First-principles data

Q: What does ωB97X-D3(BJ) give for gaseous Si(nPr)F2 (name: difluoro(propyl)silicon)?
A: The zero-point energy is 2.729 eV.

Q: What does ωB97X-D3(BJ) give for gaseous P(O)H2⁻ (singlet, anion of: dihydridooxophosphorus)?
A: The zero-point energy is 0.502 eV.

Task: estimate the ωB97X-D3(BJ) result for gaseous GaH3(thf) (name: trihydrido(tetrahydrofuran)gallium).
Answer: zero-point energy 3.826 eV

Task: estimate the ωB97X-D3(BJ) result for gaseous VF3⁻ (quartet, anion of: vanadium trifluoride).
Answer: zero-point energy 0.129 eV